Simulation summary

We ran GFN1-xTB (tight binding) on 33R-SiC in R3m (-3% uniaxial strain along [1-100], other dimensions held) and found that its electron band mass is 0.57 m0. As measured, unstrained SiC (phase not stated) has an electron mass of 0.6 m_e. We ran GFN1-xTB (tight binding) on ordered Sn₀.₅Ge₀.₅ in Pmma, orthorhombic (+1.6% uniaxial strain along [100]) and found that its volume per atom is 28 Å^3/atom. When tetragonal scheelite NaO₄I (-1.5% biaxial strain in the (001) plane) is calculated with optB88-vdW, the electron band mass is 0.50 m0. We ran DFT (PBE) on CdMnO3 in I4/mcm and found that its mass density is 6.761 g cm⁻³, its mean nearest-neighbor separation is 1.993 Å, its a is 5.310 Å, its cell length c is 7.503 Å and its ⟨d⟩ from the Cd site to its 8 NNs is 2.491 Å. We ran MS2 on Pb₂CGe in P4̄m2, tetragonal (remark: doubtful: it includes the strain energy of another functional's geometry) and found that its formation energy is 1.0 eV per atom. We ran DFT (PBEsol) on Sr₂SnTiO₆ in I4/m, tetragonal and found that its mass density is 5.806 g cm⁻³, its mean nearest-neighbor separation is 2.092 Å, its a is 5.585 Å, its cell length c is 8.030 Å and its ⟨d⟩ from the Sn site to its 6 NNs is 2.054 Å. We ran HSEsol on MoCrO5S in Pm (-0.5% biaxial strain in the (001) plane) and found that its calculated Eg (direct) is 2.212 eV. When rhombohedral perovskite lanthanum gallium oxide (-1.2% biaxial strain in the (0001) plane) is calculated with PET-OMAD-S+D3(BJ) (machine-learned potential) (remark: without LO-TO splitting), the top zone-centre optical mode is 719 cm^-1. When IrPtNi6Si8 in Pm is calculated with PET-OMat-S (machine-learned potential), the shear modulus (VRH average) is 70.19 GPa, the polycrystalline Young's modulus (Hill) is 185.3 GPa, the νH is 0.320, the polycrystalline longitudinal sound velocity is 5.846 km s⁻¹, the polycrystalline transverse sound velocity is 3.009 km s⁻¹ and the elastic-constant Debye temperature TD is 427.6 K. When MnS in Fm-3m is calculated with DFT (PBEsol), the near-Fermi-level density of states (DOS, window half-width ≈ 0.2 eV) is 0.713 states/eV per atom, the mean carrier speed at the Fermi energy is 5.903 10⁵ m/s, the spin polarization ratio near the Fermi energy is -26.58 % and the largest atomic spin magnetic moment is 3.481 Bohr magnetons. In the lab, MnS (α, Fm-3m) shows an ordered moment of 5 μB (for Mn, 4.2 K). We ran DFT (r2SCAN) on W2IrPt in Pmm2 (-2.25% biaxial strain in the (100) plane, other dimensions held) and found that its near-Fermi-level density of states (DOS, window half-width ≈ 0.2 eV) is 0.436 states/eV per atom, its mean carrier speed at the Fermi energy is 5.718 10⁵ m/s, its energy difference ΔE with respect to the unstrained lattice is 42.63 meV per atom and its avg. in-plane stress (+ = tension) is -21.21 GPa. When MnFe₃ in C2/m, monoclinic (+4.5% uniaxial strain along [001], other dimensions held) is calculated with RPBE, the total magnetic moment per atom is 0.0 μ_B/atom.